First-principles data

Calculations on the Rb–Pd pair (neutral atoms, isolated) (in the lowest electronic state located) with scalar-relativistic r²SCAN yield a highest occupied molecular orbital energy at a separation of 0.3 Å of -2.30 eV, a highest occupied molecular orbital energy at a separation of 0.35 Å of -2.28 eV, a highest occupied molecular orbital energy at a separation of 0.4 Å of -2.46 eV, a highest occupied molecular orbital energy at a separation of 0.45 Å of -2.21 eV, a highest occupied molecular orbital energy at a separation of 0.5 Å of -2.99 eV and a highest occupied molecular orbital energy at a separation of 0.6 Å of -2.74 eV. Calculations on the B–Lu pair (neutral atoms, isolated) (in the lowest electronic state located) with scalar-relativistic r²SCAN yield a highest occupied molecular orbital energy at a separation of 0.45 Å of -5.29 eV, a highest occupied molecular orbital energy at a separation of 0.5 Å of -4.91 eV, a highest occupied molecular orbital energy at a separation of 0.6 Å of -4.41 eV, a highest occupied molecular orbital energy at a separation of 0.7 Å of -4.20 eV, a highest occupied molecular orbital energy at a separation of 0.8 Å of -4.19 eV and a highest occupied molecular orbital energy at a separation of 0.9 Å of -4.29 eV. With scalar-relativistic r²SCAN, we obtain for the C–Co pair (neutral atoms, isolated) (in the lowest electronic state located) a highest occupied molecular orbital energy at a separation of 1.4 Å of -4.65 eV. With scalar-relativistic r²SCAN, we obtain for the Si–I pair (neutral atoms, isolated) (in the lowest electronic state located) a highest occupied molecular orbital energy at a separation of 2 Å of -3.76 eV and a highest occupied molecular orbital energy at a separation of 2.2 Å of -4.12 eV.